First-principles data

1. Sc substituting for Al, Ga or In at the In0.5Al0.5P/In0.5Ga0.5P(001) interface, incorporated dose: 1.55x10^14 at/cm2: r2SCAN energy relative to the main interface site (in place of In, in the interior of In0.5Al0.5P) 0.13 eV, energy relative to the main interface site (in place of Al, in the interior of In0.5Al0.5P) 0.03 eV
2. As_Si at the NiSi(010)/Si(001) interface, incorporated dose: 1.69x10^14 at/cm2: r2SCAN (remark: a nearly equal site gives another shift; an idealized interface; this method failed its lab check) energy relative to the main interface site (in place of Si, in the interior of NiSi) 0.84 eV
3. In0.25Ga0.75N/GaN(0001) heterojunction with an interfacial O_N defect, incorporated dose: 2.85x10^14 at/cm2: r2SCAN energy relative to the main interface site (in place of N, in the interior of GaN) 0.49 eV, energy relative to the main interface site (in place of N, in the sixth atomic layer of GaN) 0.45 eV, energy relative to the main interface site (in place of N, in the fourth atomic layer of GaN) 0.41 eV, energy relative to the main interface site (in place of N, in the second atomic layer of GaN) 0.32 eV, energy relative to the main interface site (in place of N, in the first atomic layer of In0.25Ga0.75N) 0.00 eV, energy relative to the main interface site (in place of N, in the interior of In0.25Ga0.75N) -0.01 eV
4. In_Ge at the NiGe(010)/Ge(001) interface, incorporated dose: 1.55x10^14 at/cm2: HSE06 (remark: an idealized interface; the same calculation in r2SCAN failed its lab check) energy relative to the main interface site (in place of Ge, in the interior of Ge) 1.01 eV, energy relative to the main interface site (in place of Ge, in the third atomic layer of Ge) 0.66 eV, energy relative to the main interface site (in place of Ge, in the first atomic layer of Ge) 0.00 eV, energy relative to the main interface site (in place of Ge, in the third atomic layer of NiGe) 0.08 eV, energy relative to the main interface site (in place of Ge, in the interior of NiGe) 0.33 eV
5. GaAs/Ge(110) interface containing Cu interstitials, incorporated dose: 1.46x10^14 at/cm2: r2SCAN (remark: another sort of site lies lower) energy relative to the main interface site (as an interstitial, in the interior of Ge) 0.02 eV, energy relative to the main interface site (in place of Ge, in the interior of Ge) -0.46 eV, energy relative to the main interface site (in place of Ge, in the first atomic layer of Ge) -0.58 eV, energy relative to the main interface site (as an interstitial, in the interface) 0.00 eV, energy relative to the main interface site (as an interstitial, in the interior of GaAs) 0.22 eV
6. N substituting for Ge or Si at the C49-TiSi2(010)/Si0.5Ge0.5(001) interface, incorporated dose: 1.62x10^14 at/cm2: HSE06 (remark: another sort of site lies lower; an idealized interface; the same calculation in r2SCAN failed its lab check) energy relative to the main interface site (in place of Ge, in the interior of Si0.5Ge0.5) 2.44 eV, energy relative to the main interface site (in place of Si, in the third atomic layer of Si0.5Ge0.5) 0.88 eV, energy relative to the main interface site (as an interstitial, in the interface) -0.72 eV, energy relative to the main interface site (in place of Si, in the first atomic layer of C49-TiSi2) 0.00 eV, energy relative to the main interface site (in place of Si, in the interior of C49-TiSi2) 2.35 eV
7. S substituting for P at the TiN(001)/InP(001) interface, incorporated dose: 1.43x10^14 at/cm2: r2SCAN (remark: an idealized interface; this method failed its lab check on Si and Ge) energy relative to the main interface site (in place of P, in the interior of InP) 1.35 eV, energy relative to the main interface site (in place of P, in the seventh atomic layer of InP) 1.23 eV, energy relative to the main interface site (in place of P, in the third atomic layer of InP) 0.77 eV, energy relative to the main interface site (in place of P, in the first atomic layer of InP) 0.00 eV
8. interfacial Cl interstitial, MoSi2(001) on Si(110), incorporated dose: 1.59x10^14 at/cm2: r2SCAN (remark: another sort of site lies lower; the contact is strongly strained; a lone dopant may differ; an idealized interface; this method failed its lab check) energy relative to the main interface site (as an interstitial, in the interior of Si) 2.12 eV, energy relative to the main interface site (as an interstitial, in the interface) 0.00 eV, energy relative to the main interface site (in place of Si, in the interior of MoSi2) 3.51 eV, energy relative to the main interface site (as an interstitial, in the interior of MoSi2) 6.79 eV
9. P in place of Si at the interface of SiO2 on Si(111), abrupt model, 1.95×10¹⁴ per cm²: r2SCAN (remark: energies inside the oxide are probably several eV too high; an idealized interface; this method failed its lab check) energy relative to the main interface site (in place of Si, in the interior of Si) 0.28 eV, energy relative to the main interface site (in place of Si, in the sixth atomic layer of Si) 0.28 eV, energy relative to the main interface site (in place of Si, in the third atomic layer of Si) 0.26 eV, energy relative to the main interface site (in place of Si, in the second atomic layer of Si) 0.00 eV, energy relative to the main interface site (in place of Si, in the first atomic layer of Si) 1.35 eV, energy relative to the main interface site (in place of Si, in the interior of SiO2) 5.04 eV
10. substitutional In on the Ge site at the GaAs/Ge(001) interface, incorporated dose: 1.55x10^14 at/cm2: HSE06 energy relative to the main interface site (in place of Ge, in the interior of Ge) 0.72 eV, energy relative to the main interface site (in place of Ge, in the first atomic layer of Ge) 0.00 eV
11. Mg_Ga substitutional defect at the interface between Pt(001) and GaN(0001), incorporated dose: 1.42x10^14 at/cm2: r2SCAN (remark: a lone dopant may differ; an idealized interface; this method failed its lab check on Si and Ge) energy relative to the main interface site (in place of Ga, in the interior of GaN) 0.71 eV, energy relative to the main interface site (in place of Ga, in the fifth atomic layer of GaN) 0.46 eV, energy relative to the main interface site (in place of Ga, in the third atomic layer of GaN) 0.21 eV, energy relative to the main interface site (in place of Ga, in the first atomic layer of GaN) 0.00 eV
12. B in place of Si at the interface of NiSi2(111) on Si(111), type B, 1.95×10¹⁴ per cm²: r2SCAN (remark: a lone dopant may differ; an idealized interface; this method failed its lab check) energy relative to the main interface site (in place of Si, in the interior of Si) 0.16 eV, energy relative to the main interface site (in place of Si, in the sixth atomic layer of Si) 0.15 eV, energy relative to the main interface site (in place of Si, in the third atomic layer of Si) 0.13 eV, energy relative to the main interface site (in place of Si, in the second atomic layer of Si) 0.02 eV, energy relative to the main interface site (in place of Si, in the first atomic layer of Si) 0.00 eV, energy relative to the main interface site (in place of Si, in the third atomic layer of NiSi2) 0.65 eV
13. substitutional C on the Si site at the GaP/Si(001) interface, incorporated dose: 1.69x10^14 at/cm2: r2SCAN energy relative to the main interface site (in place of Si, in the interior of Si) 0.36 eV, energy relative to the main interface site (in place of Si, in the seventh atomic layer of Si) 0.36 eV, energy relative to the main interface site (in place of Si, in the third atomic layer of Si) 0.43 eV, energy relative to the main interface site (in place of Si, in the second atomic layer of Si) 0.00 eV, energy relative to the main interface site (in place of Si, in the first atomic layer of Si) 1.27 eV
14. CoSi2(111) contact to Si(111) in the type-B epitaxial orientation, with antimony substituted for silicon at the interface, incorporated dose: 1.95x10^14 at/cm2: r2SCAN (remark: the contact is strongly strained; a lone dopant may differ; an idealized interface; this method failed its lab check) energy relative to the main interface site (in place of Si, in the interior of Si) 0.84 eV, energy relative to the main interface site (in place of Si, in the sixth atomic layer of Si) 0.74 eV, energy relative to the main interface site (in place of Si, in the third atomic layer of Si) 0.54 eV, energy relative to the main interface site (in place of Si, in the second atomic layer of Si) 0.00 eV, energy relative to the main interface site (in place of Si, in the first atomic layer of Si) 0.19 eV, energy relative to the main interface site (in place of Si, in the interior of CoSi2) 1.15 eV
15. Sb in place of As or P at the interface of In0.5Ga0.5P on GaAs(001), 1.56×10¹⁴ per cm²: HSE06 energy relative to the main interface site (in place of As, in the interior of GaAs) 0.00 eV, energy relative to the main interface site (in place of As, in the third atomic layer of GaAs) 0.00 eV, energy relative to the main interface site (in place of As, in the first atomic layer of GaAs) 0.05 eV, energy relative to the main interface site (in place of P, in the interior of In0.5Ga0.5P) 0.13 eV
16. Ge→Bi substitution at the NiGe(001)/Ge(001) junction interface, incorporated dose: 1.03x10^14 at/cm2: HSE06 (remark: the contact is strongly strained; an idealized interface; the same calculation in r2SCAN failed its lab check) energy relative to the main interface site (in place of Ge, in the interior of Ge) 1.47 eV, energy relative to the main interface site (in place of Ge, in the third atomic layer of Ge) 0.58 eV, energy relative to the main interface site (in place of Ge, in the first atomic layer of Ge) 0.12 eV, energy relative to the main interface site (in place of Ge, in the third atomic layer of NiGe) 0.00 eV, energy relative to the main interface site (in place of Ge, in the interior of NiGe) 1.35 eV
17. interstitial Cl at the Al0.25Ga0.75As/GaAs(001) interface, incorporated dose: 1.56x10^14 at/cm2: r2SCAN energy relative to the main interface site (as an interstitial, in the interior of GaAs) 0.25 eV, energy relative to the main interface site (as an interstitial, in the interface) 0.00 eV, energy relative to the main interface site (as an interstitial, in the interior of Al0.25Ga0.75As) 0.04 eV
18. N in place of C at the interface of SiO2 on 4H-SiC(0001), 1.74×10¹⁴ per cm²: r2SCAN (remark: a nearly equal site gives another shift; a lone dopant may differ; an idealized interface; this method failed its lab check) energy relative to the main interface site (in place of C, in the interior of 4H-SiC) 0.08 eV, energy relative to the main interface site (in place of C, in the sixth atomic layer of 4H-SiC) 0.05 eV, energy relative to the main interface site (in place of C, in the fourth atomic layer of 4H-SiC) 0.03 eV, energy relative to the main interface site (in place of C, in the second atomic layer of 4H-SiC) 0.00 eV
19. Ga in place of Ge or Si at the interface of SiO2 on Si0.75Ge0.25(001), 1.66×10¹⁴ per cm²: r2SCAN (remark: a nearly equal site gives another shift; energies inside the insulator are largely the cost of charging the slab; an idealized interface; this method failed its lab check) energy relative to the main interface site (in place of Ge, in the interior of Si0.75Ge0.25) 0.08 eV, energy relative to the main interface site (in place of Si, in the interior of Si0.75Ge0.25) 0.06 eV, energy relative to the main interface site (in place of Si, in the sixth atomic layer of Si0.75Ge0.25) 0.04 eV, energy relative to the main interface site (in place of Si, in the third atomic layer of Si0.75Ge0.25) 0.00 eV, energy relative to the main interface site (in place of Ge, in the third atomic layer of Si0.75Ge0.25) 0.02 eV, energy relative to the main interface site (in place of Si, in the second atomic layer of Si0.75Ge0.25) 0.03 eV
20. Te_As at the Ag(110)/GaAs(110) interface, incorporated dose: 2.2x10^14 at/cm2: r2SCAN (remark: a lone dopant may differ; an idealized interface; this method failed its lab check on Si and Ge) energy relative to the main interface site (in place of As, in the interior of GaAs) 1.32 eV, energy relative to the main interface site (in place of As, in the fifth atomic layer of GaAs) 0.95 eV, energy relative to the main interface site (in place of As, in the second atomic layer of GaAs) 0.19 eV, energy relative to the main interface site (in place of As, in the first atomic layer of GaAs) 0.00 eV
21. As in place of Si at the interface of TaSi2(10-10) on Si(001), 1.12×10¹⁴ per cm²: r2SCAN (remark: the contact is strongly strained; an idealized interface; this method failed its lab check) energy relative to the main interface site (in place of Si, in the interior of Si) 0.79 eV, energy relative to the main interface site (in place of Si, in the sixth atomic layer of Si) 0.64 eV, energy relative to the main interface site (in place of Si, in the third atomic layer of Si) 0.38 eV, energy relative to the main interface site (in place of Si, in the second atomic layer of Si) 0.22 eV, energy relative to the main interface site (in place of Si, in the first atomic layer of Si) 0.16 eV, energy relative to the main interface site (in place of Si, in the first atomic layer of TaSi2) 0.00 eV
22. Zr_Ni at the NiSi(101)/Si(111) interface, incorporated dose: 1.95x10^14 at/cm2: r2SCAN (remark: another sort of site lies lower; a lone dopant may differ; an idealized interface; this method failed its lab check) energy relative to the main interface site (in place of Si, in the interior of Si) 3.19 eV, energy relative to the main interface site (as an interstitial, in the interior of Si) 3.15 eV, energy relative to the main interface site (in place of Ni, in the second atomic layer of NiSi) 0.00 eV, energy relative to the main interface site (in place of Ni, in the interior of NiSi) 2.29 eV, energy relative to the main interface site (in place of Si, in the interior of NiSi) 1.52 eV
23. substitutional As on Ge or Si sites at the Si0.5Ge0.5/Si(001) interface, incorporated dose: 1.69x10^14 at/cm2: r2SCAN (remark: the alloy is an ordered stand-in) energy relative to the main interface site (in place of Si, in the interior of Si0.5Ge0.5) 0.14 eV, energy relative to the main interface site (in place of Ge, in the interior of Si0.5Ge0.5) 0.08 eV
24. PtSi(001) film on Si(001) substrate, Ti on the Pt site at the interface, incorporated dose: 0.84x10^14 at/cm2: r2SCAN (remark: an idealized interface; this method failed its lab check) energy relative to the main interface site (as an interstitial, in the interior of Si) 3.26 eV, energy relative to the main interface site (in place of Pt, in the third atomic layer of PtSi) 0.58 eV, energy relative to the main interface site (in place of Pt, in the fourth atomic layer of PtSi) 0.00 eV, energy relative to the main interface site (in place of Pt, in the interior of PtSi) 0.90 eV
25. S in place of Ge or Si at the interface of Si0.75Ge0.25 on Si(001), 1.69×10¹⁴ per cm²: r2SCAN (remark: the alloy is an ordered stand-in) energy relative to the main interface site (in place of Ge, in the second atomic layer of Si0.75Ge0.25) 0.00 eV, energy relative to the main interface site (in place of Si, in the interior of Si0.75Ge0.25) 0.09 eV, energy relative to the main interface site (in place of Ge, in the interior of Si0.75Ge0.25) -0.01 eV
26. H as an interstitial at the interface of In0.5Al0.5P on In0.5Ga0.5P(001), 1.55×10¹⁴ per cm²: r2SCAN energy relative to the main interface site (as an interstitial, in the interior of In0.5Ga0.5P) -0.02 eV, energy relative to the main interface site (as an interstitial, in the interface) 0.00 eV, energy relative to the main interface site (as an interstitial, in the interior of In0.5Al0.5P) 0.08 eV
27. Sc in place of Ti at the interface of Ti3SiC2(0001) on 4H-SiC(0001), 3.05×10¹⁴ per cm²: r2SCAN (remark: an idealized interface; this method failed its lab check on Si and Ge) energy relative to the main interface site (in place of Ti, in the first atomic layer of Ti3SiC2) 0.00 eV, energy relative to the main interface site (in place of Ti, in the third atomic layer of Ti3SiC2) 0.50 eV, energy relative to the main interface site (in place of Ti, in the interior of Ti3SiC2) -0.11 eV
28. La_Ni at the NiSi(100)/Si(111) interface, incorporated dose: 1.3x10^14 at/cm2: r2SCAN (remark: another sort of site lies lower; the contact is strongly strained; an idealized interface; this method failed its lab check) energy relative to the main interface site (in place of Si, in the interior of Si) 2.36 eV, energy relative to the main interface site (in place of Si, in the second atomic layer of Si) -0.90 eV, energy relative to the main interface site (in place of Ni, in the interface) 0.01 eV, energy relative to the main interface site (in place of Ni, in the first atomic layer of NiSi) 0.08 eV, energy relative to the main interface site (in place of Ni, in the fourth atomic layer of NiSi) 0.00 eV, energy relative to the main interface site (in place of Ni, in the interior of NiSi) 2.59 eV
29. substitutional Ge on the Ga or In site at the In0.5Ga0.5As/InP(001) heterointerface, incorporated dose: 1.43x10^14 at/cm2: r2SCAN energy relative to the main interface site (in place of In, in the interior of InP) 0.17 eV, energy relative to the main interface site (in place of In, in the seventh atomic layer of InP) 0.17 eV, energy relative to the main interface site (in place of In, in the third atomic layer of InP) 0.14 eV, energy relative to the main interface site (in place of In, in the first atomic layer of InP) 0.09 eV, energy relative to the main interface site (in place of In, in the second atomic layer of In0.5Ga0.5As) 0.00 eV, energy relative to the main interface site (in place of Ga, in the second atomic layer of In0.5Ga0.5As) 0.04 eV
30. Sn_Si at the NiSi(100)/Si(111) interface, incorporated dose: 1.3x10^14 at/cm2: r2SCAN (remark: the contact is strongly strained; an idealized interface; this method failed its lab check) energy relative to the main interface site (in place of Si, in the interior of Si) 0.17 eV, energy relative to the main interface site (in place of Si, in the sixth atomic layer of Si) 0.10 eV, energy relative to the main interface site (in place of Si, in the third atomic layer of Si) 0.02 eV, energy relative to the main interface site (in place of Si, in the second atomic layer of Si) 0.00 eV, energy relative to the main interface site (in place of Si, in the first atomic layer of Si) 0.06 eV, energy relative to the main interface site (in place of Si, in the interior of NiSi) 0.70 eV
31. B_Si at the ScSi(010)/Si(001) interface, incorporated dose: 1.69x10^14 at/cm2: r2SCAN (remark: another sort of site lies lower; a nearly equal site gives another shift; a lone dopant may differ; an idealized interface; this method failed its lab check) energy relative to the main interface site (in place of Si, in the interior of Si) 1.01 eV, energy relative to the main interface site (in place of Si, in the seventh atomic layer of Si) 0.66 eV, energy relative to the main interface site (in place of Si, in the third atomic layer of Si) 0.10 eV, energy relative to the main interface site (in place of Si, in the second atomic layer of Si) 0.00 eV, energy relative to the main interface site (in place of Si, in the first atomic layer of Si) 0.84 eV, energy relative to the main interface site (as an interstitial, in the interior of ScSi) 1.22 eV
32. NiSi2(111) contact to Si(111) in the type-B epitaxial orientation, with germanium substituted for silicon at the interface, incorporated dose: 1.95x10^14 at/cm2: r2SCAN (remark: an idealized interface; this method failed its lab check) energy relative to the main interface site (in place of Si, in the interior of Si) 0.01 eV, energy relative to the main interface site (in place of Si, in the sixth atomic layer of Si) 0.01 eV, energy relative to the main interface site (in place of Si, in the third atomic layer of Si) 0.01 eV, energy relative to the main interface site (in place of Si, in the second atomic layer of Si) 0.01 eV, energy relative to the main interface site (in place of Si, in the first atomic layer of Si) 0.00 eV, energy relative to the main interface site (in place of Si, in the first atomic layer of NiSi2) 0.19 eV